Computed values

In5 Ru2 Zr4 [P2/m], (1 0 0) surface plane | r2SCAN meta-GGA | surface energy σ 1.1 J/m^2
Cu16 Hg7 Rh1 S8 Si8 Te24 [Cm], (1 1 1) surface plane | r2SCAN+rVV10 | surface energy σ 0.5 J/m^2
Mg1 Sb4 Te7 [P-3m1], (10-13) surface plane | r2SCAN+rVV10 | surface energy σ 0.4 J/m^2
Ti2GeSi3 [C2221], (001) surface | r2SCAN meta-GGA | surface energy σ 1.9 J/m^2
Al1 Ho3 N1 [Pm-3m], (2 1 0) surface plane | r2SCAN meta-GGA | surface energy σ 1.6 J/m^2
Ba2 Gd2 O5 [P4mm], (1 1 0) surface plane | r2SCAN meta-GGA | surface energy σ 0.7 J/m^2
Mg4As2S [I-42d], (001) surface | r2SCAN meta-GGA | surface energy σ 0.6 J/m^2
L21 ScCu2Al, (2 2 1) surface plane | r2SCAN meta-GGA | surface energy σ 1.7 J/m^2